Relaxed structures from a DFT study of Tl on Si's site at the 90° Shockley partial in Si (Fd-3m)

They can include metastable forms and reference structures, such as a clean host or a free molecule. Learned potentials proposed many of the starting structures, and made any amorphous part.

The defect in the dipole's cell (Si575Tl, charge +1), relaxed in r2SCAN:
576
Lattice="18.8433 -18.9121 -0.0004 21.0148 18.9121 -0.0003 0 0 15.3992" pbc="T T T"
Si 16.456 -12.984 0.05
Si 23.08 -12.994 0.047
Si 18.672 -12.2 0.042
Si 25.254 -12.164 0.038
Si 11.931 -9.837 0.035
Si 18.638 -9.84 -0.001
Si 14.17 -9.041 0.002
Si 9.706 -5.776 0.049
Si 30.722 5.812 0.047
Si 26.254 9.08 0
Si 21.785 9.854 0.001
Si 28.495 9.875 0.033
Si 15.168 12.165 0.031
Si 21.751 12.215 0.041
Si 17.339 13.001 0.042
Si 21.003 -16.15 0.105
Si 16.555 -15.344 0.093
Si 7.474 -6.641 0.053
Si 9.694 -3.363 0.07
Si 31.805 -2.933 0.086
Si 5.062 -2.744 0.112
Si 35.358 2.765 0.105
Si 8.646 2.895 0.13
Si 30.73 3.394 0.063
Si 4.337 3.566 0.104
Si 32.952 6.676 0.052
Si 23.965 13.005 0.051
Si 17.236 15.354 0.096
Si 23.864 15.364 0.095
Si 19.412 16.165 0.101
Si 37.936 -0.39 0.189
Si 2.472 0.405 0.196
Si 35.678 0.407 0.244
Si 4.731 -0.389 0.264
Si 31.414 -0.646 0.434
Si 9.088 0.618 0.536
Si 29.18 -0.714 1.207
Si 11.36 0.627 1.424
Si 28.657 -2.934 1.732
Si 15.751 -0.395 1.693
Si 24.743 0.398 1.731
Si 26.37 -5.931 1.84
Si 26.433 -3.591 1.793
Si 13.151 -3.467 1.825
Si 19.902 -3.544 1.83
Si 15.453 -2.738 1.821
Si 22.141 -2.741 1.82
Si 22.452 -0.393 1.775
Si 18.015 0.397 1.758
Si 18.293 2.746 1.817
Si 25.01 2.754 1.847
Si 11.777 2.908 1.784
Si 27.299 3.532 1.83
Si 13.992 3.592 1.802
Si 20.53 3.551 1.832
Si 14.055 5.93 1.842
Si 15.295 -9.831 1.931
Si 21.944 -9.847 1.919
Si 28.518 -9.805 1.864
Si 17.527 -9.053 1.919
Si 24.142 -9.044 1.907
Si 30.735 -6.798 1.855
Si 17.559 -6.69 1.876
Si 24.163 -6.7 1.866
Si 19.792 -5.904 1.868
Si 13.088 -5.845 1.881
Si 20.635 5.911 1.87
Si 27.344 5.908 1.872
Si 16.26 6.702 1.865
Si 22.867 6.705 1.881
Si 9.685 6.792 1.86
Si 16.281 9.046 1.906
Si 22.899 9.069 1.92
Si 11.903 9.798 1.864
Si 18.477 9.854 1.918
Si 25.129 9.858 1.932
Si 17.689 -16.139 2.027
Si 19.888 -15.348 2.022
Si 13.093 -13.002 1.983
Si 19.783 -12.993 1.974
Si 15.321 -12.203 1.968
Si 21.982 -12.201 1.965
Si 10.82 -9.006 1.96
Si 10.829 -6.605 1.962
Si 32.912 -5.989 1.963
Si 6.317 -5.878 1.985
Si 32.853 -3.658 2.028
Si 6.241 -3.507 2.023
Si 34.978 -2.756 2.03
Si 8.464 -2.644 2.032
Si 31.955 2.683 2.025
Si 5.435 2.768 2.04
Si 34.18 3.534 2.015
Si 7.566 3.657 2.043
Si 7.506 5.988 1.969
Si 29.607 6.66 1.959
Si 29.614 9.059 1.958
Si 18.438 12.209 1.961
Si 25.104 12.229 1.97
Si 20.635 13.006 1.972
Si 20.526 15.362 2.018
Si 22.724 16.156 2.027
Si 1.4 -0.397 2.115
Si 39.004 0.413 2.11
Si 34.605 -0.409 2.194
Si 5.8 0.422 2.213
Si 32.312 0.331 2.341
Si 8.081 -0.308 2.396
Tl 28.182 0.436 3.267
Si 12.377 -0.303 3.419
Si 14.672 0.406 3.591
Si 29.627 -3.751 3.716
Si 25.389 -2.814 3.728
Si 18.82 -2.748 3.75
Si 12.027 -2.642 3.742
Si 25.687 -0.507 3.689
Si 19.095 -0.399 3.687
Si 21.355 0.411 3.692
Si 15.002 2.748 3.719
Si 17.224 3.539 3.744
Si 10.774 3.754 3.735
Si 18.631 -9.848 3.85
Si 25.223 -9.83 3.838
Si 20.844 -9.064 3.84
Si 27.42 -9.057 3.791
Si 14.205 -6.65 3.81
Si 20.868 -6.71 3.799
Si 27.418 -6.737 3.772
Si 29.636 -6.058 3.767
Si 16.459 -5.894 3.797
Si 23.08 -5.923 3.789
Si 23.171 -3.578 3.753
Si 16.557 -3.534 3.751
Si 21.621 2.762 3.753
Si 28.485 2.914 3.794
Si 23.882 3.555 3.759
Si 17.327 5.896 3.785
Si 23.978 5.919 3.801
Si 10.78 6.058 3.773
Si 13 6.732 3.771
Si 19.541 6.7 3.798
Si 26.229 6.693 3.814
Si 13.003 9.051 3.789
Si 19.572 9.059 3.837
Si 15.197 9.832 3.835
Si 21.786 9.854 3.849
Si 16.549 -15.346 3.943
Si 16.451 -12.987 3.901
Si 23.08 -12.994 3.897
Si 18.666 -12.206 3.893
Si 25.254 -12.164 3.888
Si 11.947 -9.808 3.886
Si 14.183 -9.025 3.852
Si 7.475 -6.643 3.905
Si 9.707 -5.777 3.9
Si 9.695 -3.363 3.92
Si 30.791 3.503 3.92
Si 30.76 5.885 3.9
Si 32.98 6.719 3.904
Si 26.257 9.073 3.853
Si 28.496 9.872 3.886
Si 15.165 12.166 3.883
Si 21.751 12.215 3.89
Si 17.337 13.002 3.891
Si 23.966 13.005 3.9
Si 17.233 15.355 3.944
Si 23.865 15.364 3.944
Si 21.003 -16.15 3.955
Si 31.749 -2.889 3.957
Si 5.063 -2.743 3.961
Si 37.929 -0.392 4.04
Si 2.473 0.405 4.045
Si 35.35 2.766 3.957
Si 8.647 2.895 3.98
Si 4.337 3.567 3.954
Si 19.41 16.165 3.95
Si 4.732 -0.389 4.114
Si 35.665 0.409 4.098
Si 31.259 -0.609 4.312
Si 9.089 0.618 4.386
Si 11.361 0.627 5.274
Si 29.057 -0.707 5.483
Si 15.75 -0.395 5.54
Si 22.398 -0.39 5.627
Si 18.014 0.396 5.604
Si 24.656 0.408 5.578
Si 11.778 2.908 5.634
Si 28.518 -9.805 5.714
Si 30.733 -6.798 5.703
Si 17.557 -6.691 5.729
Si 24.151 -6.714 5.722
Si 26.359 -5.956 5.703
Si 19.789 -5.905 5.72
Si 13.088 -5.845 5.731
Si 26.402 -3.623 5.676
Si 13.151 -3.467 5.675
Si 19.896 -3.546 5.682
Si 28.628 -2.972 5.656
Si 15.453 -2.738 5.67
Si 22.133 -2.742 5.673
Si 18.292 2.745 5.665
Si 24.991 2.759 5.672
Si 13.993 3.591 5.652
Si 20.529 3.552 5.679
Si 27.277 3.556 5.705
Si 14.056 5.929 5.691
Si 20.635 5.911 5.718
Si 16.26 6.701 5.714
Si 22.867 6.705 5.73
Si 9.686 6.792 5.71
Si 11.903 9.799 5.71
Si 13.093 -12.999 5.835
Si 19.781 -12.996 5.824
Si 15.321 -12.202 5.822
Si 21.979 -12.205 5.816
Si 21.94 -9.854 5.771
Si 15.295 -9.831 5.783
Si 17.526 -9.054 5.771
Si 24.136 -9.054 5.761
Si 10.819 -9.005 5.814
Si 10.829 -6.605 5.814
Si 32.906 -5.979 5.807
Si 6.317 -5.878 5.835
Si 27.335 5.921 5.757
Si 7.506 5.988 5.819
Si 29.604 6.662 5.818
Si 16.282 9.045 5.754
Si 22.9 9.069 5.77
Si 29.613 9.06 5.816
Si 18.477 9.854 5.766
Si 25.129 9.859 5.783
Si 18.438 12.209 5.809
Si 25.105 12.228 5.819
Si 20.636 13.005 5.82
Si 17.688 -16.14 5.875
Si 19.886 -15.35 5.871
Si 32.838 -3.643 5.877
Si 6.242 -3.507 5.873
Si 34.971 -2.758 5.875
Si 8.465 -2.644 5.881
Si 31.953 2.698 5.879
Si 5.436 2.769 5.889
Si 34.181 3.538 5.873
Si 7.566 3.657 5.892
Si 20.527 15.361 5.866
Si 22.725 16.156 5.876
Si 1.4 -0.397 5.962
Si 34.57 -0.418 6.024
Si 39.003 0.412 5.956
Si 5.802 0.423 6.062
Si 8.083 -0.308 6.245
Si 32.254 0.336 6.201
Si 12.377 -0.303 7.269
Si 27.996 0.344 7.318
Si 14.673 0.405 7.441
Si 19.076 -0.4 7.542
Si 25.716 -0.406 7.479
Si 27.421 -9.066 7.645
Si 27.422 -6.748 7.631
Si 29.646 -6.091 7.631
Si 16.452 -5.9 7.648
Si 23.092 -5.897 7.641
Si 29.654 -3.793 7.605
Si 16.551 -3.539 7.602
Si 23.188 -3.541 7.605
Si 18.812 -2.752 7.602
Si 25.408 -2.751 7.586
Si 12.026 -2.642 7.592
Si 21.327 0.412 7.551
Si 15.003 2.746 7.568
Si 28.4 2.685 7.602
Si 21.615 2.763 7.601
Si 17.225 3.537 7.593
Si 23.879 3.553 7.603
Si 10.775 3.754 7.585
Si 17.328 5.893 7.633
Si 10.781 6.058 7.623
Si 13.001 6.733 7.619
Si 19.542 6.699 7.646
Si 13.002 9.052 7.637
Si 23.08 -12.995 7.747
Si 18.67 -12.202 7.743
Si 25.254 -12.167 7.739
Si 11.93 -9.836 7.737
Si 18.635 -9.843 7.701
Si 25.223 -9.835 7.691
Si 20.85 -9.054 7.691
Si 14.17 -9.041 7.703
Si 14.197 -6.662 7.661
Si 20.878 -6.696 7.651
Si 23.974 5.919 7.651
Si 26.219 6.714 7.679
Si 19.573 9.058 7.686
Si 26.251 9.087 7.712
Si 15.197 9.834 7.68
Si 21.786 9.854 7.699
Si 28.494 9.876 7.74
Si 15.164 12.169 7.726
Si 21.752 12.215 7.739
Si 17.337 13.002 7.738
Si 23.966 13.005 7.749
Si 21.003 -16.151 7.804
Si 16.552 -15.345 7.793
Si 16.454 -12.986 7.752
Si 7.474 -6.64 7.757
Si 9.706 -5.776 7.751
Si 9.695 -3.363 7.771
Si 31.764 -2.886 7.82
Si 5.064 -2.743 7.81
Si 35.354 2.766 7.806
Si 8.648 2.895 7.83
Si 30.729 3.402 7.776
Si 4.337 3.566 7.804
Si 30.719 5.818 7.753
Si 32.951 6.678 7.756
Si 17.232 15.355 7.792
Si 23.866 15.364 7.792
Si 19.409 16.164 7.796
Si 37.919 -0.394 7.876
Si 2.475 0.405 7.892
Si 35.648 0.404 7.931
Si 4.733 -0.389 7.962
Si 31.308 -0.606 8.215
Si 9.09 0.618 8.236
Si 29.052 -0.621 9.133
Si 11.362 0.627 9.125
Si 15.744 -0.396 9.394
Si 24.659 0.412 9.422
Si 26.366 -5.935 9.547
Si 26.424 -3.596 9.514
Si 13.148 -3.47 9.525
Si 19.896 -3.544 9.532
Si 28.635 -2.905 9.478
Si 15.449 -2.74 9.521
Si 22.13 -2.738 9.525
Si 22.403 -0.388 9.467
Si 18.005 0.397 9.46
Si 18.29 2.745 9.516
Si 24.973 2.757 9.528
Si 11.778 2.907 9.484
Si 27.271 3.498 9.535
Si 13.995 3.589 9.501
Si 20.527 3.552 9.53
Si 14.058 5.926 9.539
Si 15.293 -9.834 9.632
Si 21.944 -9.848 9.62
Si 28.521 -9.809 9.567
Si 17.525 -9.054 9.62
Si 24.141 -9.045 9.61
Si 30.745 -6.811 9.564
Si 17.557 -6.691 9.578
Si 24.16 -6.701 9.57
Si 19.789 -5.903 9.571
Si 13.085 -5.849 9.582
Si 20.633 5.912 9.569
Si 27.338 5.88 9.586
Si 16.262 6.698 9.561
Si 22.864 6.705 9.58
Si 9.687 6.789 9.561
Si 16.284 9.042 9.599
Si 22.898 9.069 9.62
Si 11.908 9.788 9.566
Si 18.478 9.852 9.614
Si 25.125 9.866 9.638
Si 17.691 -16.139 9.724
Si 19.889 -15.348 9.72
Si 13.091 -13.008 9.685
Si 19.784 -12.993 9.674
Si 15.318 -12.204 9.67
Si 21.982 -12.201 9.666
Si 10.814 -9.015 9.663
Si 10.826 -6.611 9.664
Si 32.917 -5.987 9.659
Si 6.315 -5.876 9.686
Si 32.858 -3.654 9.725
Si 6.241 -3.506 9.723
Si 34.985 -2.758 9.728
Si 8.464 -2.643 9.732
Si 31.961 2.668 9.73
Si 5.436 2.768 9.739
Si 34.181 3.532 9.72
Si 7.566 3.656 9.742
Si 7.507 5.986 9.67
Si 29.596 6.644 9.666
Si 29.609 9.048 9.664
Si 18.44 12.207 9.656
Si 25.102 12.234 9.673
Si 20.637 13.005 9.668
Si 20.53 15.361 9.713
Si 22.726 16.156 9.722
Si 1.399 -0.397 9.805
Si 39.002 0.411 9.795
Si 34.614 -0.411 9.894
Si 5.801 0.422 9.912
Si 8.082 -0.308 10.095
Si 32.337 0.325 10.064
Si 12.377 -0.303 11.121
Si 28.032 0.324 11.102
Si 25.747 -0.397 11.31
Si 14.673 0.405 11.296
Si 29.652 -3.757 11.426
Si 25.421 -2.741 11.429
Si 12.025 -2.643 11.443
Si 19.083 -0.399 11.39
Si 21.337 0.412 11.398
Si 15.002 2.747 11.42
Si 28.399 2.663 11.445
Si 17.225 3.538 11.446
Si 10.775 3.752 11.435
Si 18.637 -9.84 11.55
Si 25.225 -9.83 11.538
Si 27.422 -9.058 11.492
Si 20.852 -9.05 11.54
Si 14.197 -6.663 11.511
Si 20.883 -6.691 11.499
Si 27.425 -6.738 11.474
Si 29.643 -6.063 11.466
Si 16.451 -5.901 11.498
Si 23.097 -5.89 11.489
Si 16.55 -3.538 11.452
Si 23.2 -3.533 11.45
Si 18.811 -2.75 11.451
Si 21.613 2.763 11.453
Si 23.873 3.554 11.46
Si 17.327 5.895 11.486
Si 23.973 5.917 11.502
Si 10.782 6.056 11.473
Si 13.004 6.723 11.469
Si 19.541 6.698 11.499
Si 26.225 6.689 11.515
Si 13.01 9.039 11.487
Si 19.571 9.058 11.538
Si 15.203 9.823 11.528
Si 16.556 -15.343 11.642
Si 16.456 -12.984 11.6
Si 23.081 -12.994 11.597
Si 18.671 -12.2 11.592
Si 25.255 -12.164 11.588
Si 11.929 -9.84 11.586
Si 14.169 -9.043 11.553
Si 7.473 -6.645 11.605
Si 9.704 -5.779 11.6
Si 9.694 -3.365 11.62
Si 30.729 3.389 11.619
Si 30.719 5.806 11.6
Si 32.95 6.673 11.604
Si 26.254 9.07 11.554
Si 21.784 9.853 11.55
Si 28.493 9.87 11.587
Si 15.177 12.155 11.571
Si 21.75 12.214 11.59
Si 17.345 12.998 11.588
Si 23.962 13.009 11.601
Si 17.248 15.351 11.639
Si 23.863 15.367 11.644
Si 19.42 16.163 11.645
Si 21.002 -16.151 11.653
Si 31.779 -2.895 11.661
Si 5.061 -2.742 11.66
Si 37.948 -0.391 11.731
Si 2.469 0.404 11.741
Si 35.36 2.765 11.654
Si 8.647 2.894 11.68
Si 4.337 3.566 11.653
Si 4.729 -0.389 11.811
Si 35.698 0.409 11.784
Si 31.336 -0.614 12.046
Si 9.089 0.617 12.087
Si 29.067 -0.62 12.923
Si 11.36 0.627 12.975
Si 15.752 -0.396 13.246
Si 28.652 -2.901 13.324
Si 22.421 -0.386 13.313
Si 18.017 0.396 13.312
Si 24.682 0.41 13.262
Si 11.778 2.907 13.335
Si 28.521 -9.807 13.413
Si 30.748 -6.813 13.391
Si 17.559 -6.69 13.427
Si 24.165 -6.697 13.417
Si 19.791 -5.9 13.419
Si 26.371 -5.929 13.393
Si 13.085 -5.849 13.431
Si 26.438 -3.59 13.355
Si 13.149 -3.47 13.376
Si 19.899 -3.541 13.378
Si 15.451 -2.74 13.371
Si 22.134 -2.735 13.369
Si 18.293 2.745 13.37
Si 24.981 2.756 13.379
Si 20.53 3.548 13.386
Si 27.278 3.495 13.381
Si 13.994 3.591 13.354
Si 14.056 5.927 13.394
Si 20.635 5.909 13.422
Si 27.34 5.877 13.432
Si 16.26 6.701 13.415
Si 22.867 6.7 13.434
Si 9.686 6.79 13.409
Si 11.909 9.787 13.404
Si 13.093 -13.007 13.533
Si 19.785 -12.992 13.523
Si 15.32 -12.203 13.519
Si 21.983 -12.2 13.515
Si 15.295 -9.833 13.481
Si 21.946 -9.846 13.469
Si 17.526 -9.052 13.469
Si 10.815 -9.015 13.511
Si 24.142 -9.042 13.458
Si 10.826 -6.611 13.512
Si 32.925 -6.004 13.498
Si 6.315 -5.876 13.534
Si 7.506 5.987 13.519
Si 29.597 6.642 13.512
Si 16.282 9.045 13.454
Si 29.61 9.046 13.511
Si 22.898 9.066 13.472
Si 18.477 9.853 13.468
Si 25.126 9.861 13.479
Si 18.44 12.208 13.511
Si 25.102 12.23 13.519
Si 20.636 13.005 13.521
Si 17.692 -16.139 13.575
Si 19.89 -15.348 13.571
Si 32.879 -3.678 13.555
Si 6.24 -3.506 13.572
Si 34.996 -2.763 13.569
Si 8.463 -2.643 13.581
Si 31.965 2.667 13.575
Si 5.434 2.768 13.589
Si 34.184 3.533 13.567
Si 7.565 3.656 13.592
Si 20.528 15.361 13.568
Si 22.725 16.157 13.577
Si 1.402 -0.396 13.662
Si 34.642 -0.413 13.725
Si 39.008 0.413 13.656
Si 5.798 0.422 13.761
Si 8.08 -0.309 13.945
Si 32.378 0.327 13.879
Si 28.065 0.323 14.892
Si 12.377 -0.303 14.97
Si 14.673 0.405 15.144
Si 19.099 -0.401 15.246
Si 25.777 -0.4 15.153
Si 27.422 -9.059 15.34
Si 20.884 -6.691 15.347
Si 27.427 -6.74 15.319
Si 29.654 -6.089 15.301
Si 16.453 -5.9 15.346
Si 23.098 -5.89 15.337
Si 29.673 -3.792 15.252
Si 16.553 -3.538 15.302
Si 23.202 -3.532 15.294
Si 18.816 -2.751 15.3
Si 25.423 -2.742 15.267
Si 12.026 -2.642 15.292
Si 21.363 0.407 15.251
Si 15.002 2.747 15.27
Si 28.408 2.662 15.293
Si 21.625 2.76 15.309
Si 17.224 3.539 15.296
Si 23.89 3.542 15.32
Si 10.774 3.755 15.285
Si 17.327 5.896 15.336
Si 10.78 6.059 15.323
Si 12.999 6.734 15.321
Si 19.541 6.7 15.349
Si 13.002 9.053 15.339
Si 25.224 -9.831 15.386
Si 20.853 -9.05 15.388
Si 14.198 -6.661 15.36
Si 23.979 5.912 15.355
Si 26.224 6.702 15.354
Si 19.572 9.059 15.388
Si 15.198 9.831 15.384
